DFT results

1. Bi diffusion along the fcc Cu Σ3[1-10](111) STGB: PBEsol (remark: the same calculation in r2SCAN missed its lab check) segregation energy from the energetically most favorable site in bulk copper (negative if exothermic) 0.02 eV